{"formula": "RbLi2Sb", "sg": "R-3m", "xc": "WC", "compression modulus [GPa]": 17}
{"formula": "zinc-blende AlP", "sg": "F-43m", "case": "+2.4% uniaxial strain along [111]", "xc": "HSE06 hybrid DFT", "calculated minimum direct band gap [eV]": 3.872, "experiment": "unstrained AlP (zincblende, F-43m): smallest direct gap = 3.58 eV (300 K)"}
{"formula": "CsBa₂NaCl₆", "sg": "R3", "xc": "DFT (PBEsol)", "remark": "doubtful", "reciprocal of the direction-averaged inverse hole effective mass [m_e]": 5.063}
{"formula": "Pt₃YP", "sg": "P4mm", "xc": "DFT (PBEsol)", "remark": "without LO-TO splitting", "maximum zone-center phonon frequency (no LO-TO splitting) [1/cm]": 457}
{"formula": "RbPt2Se3", "sg": "R-3m", "xc": "r2SCAN meta-GGA", "frequency of the lowest Γ-point optical mode (negative values denote imaginary frequencies) [1/cm]": 41.65, "orientation-averaged phonon thermal conductivity at 300 K [W/(m·K)]": 2.365, "lattice thermal conductivity perpendicular to the c axis at 300 K [W/(m·K)]": 3.325, "lattice thermal conductivity κ_L along c at 300 K [W/(m·K)]": 0.445, "average lattice thermal conductivity of the isotopically pure crystal at 300 K [W/(m·K)]": 2.453}
{"formula": "In₂ScYN₄", "sg": "C2/m", "xc": "DFT (PBEsol)", "static dielectric constant ε_0": 48}
{"formula": "BiBr₃ (bismuth(III) bromide)", "sg": "C2/m", "xc": "r²SCAN+rVV10", "calculated bandgap energy [eV]": 3.0}
{"formula": "PbSrSO₆", "sg": "P312", "xc": "r2SCAN meta-GGA", "ΔE_f [eV per atom]": -1.4}